First-principles data

Ba$_{2}$SrMg$_{2}$Sb$_{4}$ in C2/m, on the lattice of Ba2SrMg2As4 by PET-OMAD-S (machine-learned potential) → min. optical phonon freq. at Γ (imag. as negative) 64.07 cm^-1
Ni$_{3}$Sn in I4/mmm by WC → min. optical phonon freq. at Γ (imag. as negative) 153.2 cm^-1
HgZn3STe3 in P3m1, +2.4% biaxial strain in the (10-10) plane, other dimensions held by MACE-MPA-0 (machine-learned potential) → min. optical phonon freq. at Γ (imag. as negative) 27.02 cm^-1
Ir$_{3}$Cu in P4/mmm by SevenNet-0 (machine-learned potential) → min. optical phonon freq. at Γ (imag. as negative) 56.15 cm^-1
1T-PtS$_{2}$, -3% biaxial strain in the (10-10) plane by HSE06+D3 → min. optical phonon freq. at Γ (imag. as negative) 328.5 cm^-1
In6As5N in P31m, -1% biaxial strain in the (10-10) plane by DFT (r2SCAN) → min. optical phonon freq. at Γ (imag. as negative) 44.56 cm^-1
FeB2 in Pmmn, on the lattice of RuB2 by hybrid DFT (HSE06) → min. optical phonon freq. at Γ (imag. as negative) 215.3 cm^-1
HfTe in I41md, +4.5% shear strain between [110] and [001] by DFT (r2SCAN) → min. optical phonon freq. at Γ (imag. as negative) 93.08 cm^-1
Y2Sc3In2N7 in R3m, -4.5% biaxial strain in the (0001) plane, other dimensions held by DFT (r2SCAN) → min. optical phonon freq. at Γ (imag. as negative) 73.98 cm^-1
MgZn$_{3}$S$_{2}$Se$_{2}$ in R3m, +1% uniaxial strain along [0001], other dimensions held by DFT (r2SCAN) → min. optical phonon freq. at Γ (imag. as negative) 46.51 cm^-1, mean high-frequency relative permittivity 5.370, mean long-wavelength refractive index 2.317, birefringence (n$_{e}$ − n$_{o}$) -0.006
TiF2 in R3m by PET-OMat-S+D3(BJ) (machine-learned potential) → min. optical phonon freq. at Γ (imag. as negative) 304.9 cm^-1
CsAlS$_{2}$ in C2/c, +0.8% uniaxial strain along [010] by DFT-PBEsol → min. optical phonon freq. at Γ (imag. as negative) 36.31 cm^-1, mean high-frequency relative permittivity 3.608, mean long-wavelength refractive index 1.899
WO3 in P-421m, +1.5% biaxial strain in the (001) plane, other dimensions held by DFT (r2SCAN) → min. optical phonon freq. at Γ (imag. as negative) 64.66 cm^-1
ZrTiNi$_{2}$Cu$_{2}$In$_{2}$ in P$\bar{4}$m2 by MACE-MPA-0 (machine-learned potential) → min. optical phonon freq. at Γ (imag. as negative) 18.04 cm^-1
BaCaIr2Ge6 in Amm2, at 3 GPa by MACE-MPA-0 (machine-learned potential) → min. optical phonon freq. at Γ (imag. as negative) 77.24 cm^-1
scheelite-type YAsO4 in I41/a by DFT-PBEsol → min. optical phonon freq. at Γ (imag. as negative) 149.1 cm^-1, mean high-frequency relative permittivity 4.080, mean long-wavelength refractive index 2.020, birefringence (n$_{e}$ − n$_{o}$) -0.043
TiTaNbAl$_{5}$ in P4/mmm by hybrid DFT (HSE06) → min. optical phonon freq. at Γ (imag. as negative) 139.8 cm^-1
CaBeSbH in P3m1 by DFT-PBEsol → min. optical phonon freq. at Γ (imag. as negative) 156.7 cm^-1
Sr$_{3}$Se$_{2}$Te in P$\bar{3}$m1 by PET-OMat-S+D3(BJ) (machine-learned potential) → min. optical phonon freq. at Γ (imag. as negative) 72.29 cm^-1
CaCuN in P4$_{2}$/mmc by PET-MAD-S 1.6 (machine-learned potential) → min. optical phonon freq. at Γ (imag. as negative) 91.07 cm^-1
Mg2RhAl3 in R-3m by DFT-PBEsol → min. optical phonon freq. at Γ (imag. as negative) 97.04 cm^-1, phonon contribution to the basal-plane electrical resistivity at room temperature 15.95 μΩ-cm, c-axis electron-phonon resistivity at room temperature 13.83 μΩ-cm, electron-phonon coupling parameter 0.357, electronic MFP λ$_{e}$ (T = 300 K) 11.06 nm
Cd3HgS2Se2 in R3m by PET-OMat-S (machine-learned potential) → min. optical phonon freq. at Γ (imag. as negative) 23.50 cm^-1
Ca$_{2}$Rh$_{3}$Ni in R$\bar{3}$m, +1% uniaxial strain along [1-100] by DFT-PBEsol → min. optical phonon freq. at Γ (imag. as negative) 103.0 cm^-1
Ca$_{2}$SSe in R$\bar{3}$m by DFT (r2SCAN) → min. optical phonon freq. at Γ (imag. as negative) 150.3 cm^-1, average κ$_{L}$ at room temperature 10.24 W/(m K), κ$_{lat}$ ⊥ c at room temperature 10.38 W/(m K), κ$_{ph}$ ∥ c at room temperature 9.948 W/(m K), orientation-averaged phonon thermal conductivity at room temperature for isotopically pure material 10.89 W/(m K)